First-principles data

formula & symmetry & theory & result \\
\hline
Ti$_{4}$V(PO$_{4}$)$_{6}$ & No. 148 & r2SCAN+U & nearest neighbours (P–O) 1.51 Å; nearest neighbours (Ti–O) 1.87 Å; nearest neighbours (V–O) 2.19 Å \\
Pt$_{3}$In$_{7}$ & No. 229 & r2SCAN & shear modulus 48.3 GPa; Young's modulus 125 GPa; Poisson ratio 0.30; density 10.7 g/cm³; hydrostatic bulk modulus 103 GPa; universal anisotropy index 0.09 \\
Li$_{3}$MoO$_{4}$ & No. 59 & r2SCAN+U & energy above hull 5 meV/atom; density 3.67 g/cm³ \\
C$_{12}$H$_{16}$B$_{2}$Mg & No. 14 & r2SCAN+rVV10 & mean Bader charge (Mg) 1.71 e; mean Bader charge (B) 1.97 e; mean Bader charge (C) -0.51 e; mean Bader charge (H) 0.03 e \\
Cs$_{4}$AgI$_{3}$ & No. 65 & r2SCAN+rVV10 & electrons per atom (filled shells, Cs 5p) 6.0; band centre from the valence band top (filled shells, Cs 5p) -8.66 eV; electrons per atom (filled shells, Ag 4d) 10; band centre from the valence band top (filled shells, Ag 4d) -2.74 eV; electrons per atom (filled shells, I 5p) 5.8; band centre from the valence band top (filled shells, I 5p) -2.16 eV \\
pyroxene SrCoGe$_{2}$O$_{6}$ & - & r2SCAN+U & electron density of states mass 0.39 m_e; effective density of conduction states at 300 K 6.1e+18 per cm³; distance to the next conduction band of its spin 0.82 eV; hole mass 28 m_e; hole density of states mass 14 m_e; effective density of valence states at 300 K 1.3e+21 per cm³ \\
Y4Ge5Si2 & P2/m & r2SCAN & mean Bader basin volume (Y) 16.1 Å³; mean Bader basin volume (Ge) 24.4 Å³; mean Bader basin volume (Si) 21.6 Å³ \\
Ba8Rh3O & R-3m & r2SCAN+rVV10 & site moments (Rh) 0.03 μB \\
MnFeF4 & P21/c & r2SCAN+U & formation energy -2.74 eV/atom \\
Ca$_{2}$H$_{3}$I & No. 164 & r2SCAN shifted to the HSE06 gap & refractive index at long wavelengths 2.13; electronic permittivity 4.53; refractive index at 589 nm 2.23; birefringence at long wavelengths 0.047; birefringence at 589 nm 0.089; onset of direct absorption at 1 per μm 3.17 eV \\
Ca$_{3}$Ir$_{7}$B$_{2}$ & No. 166 & r2SCAN & states at the Fermi level 0.55 per eV per atom \\
La3Pd4Ag2 & C2/m & r2SCAN & field gradient Vzz (Ag) 3.44 ×10²¹ V/m²; field gradient's asymmetry (Ag) 0.72 \\